Simulation summary

Zn4As2IBr (space group I-4) / PBEsol / bulk modulus B: 42 GPa
In6N8SiZn (space group P-42m) / PBEsol / bulk modulus B: 148 GPa
Pb4SSe2Te (space group Cm) / GFN1-xTB (tight binding) / bulk modulus B: 81 GPa
InGa3As2SbP (space group Pm) / SG4 / bulk modulus B: 63 GPa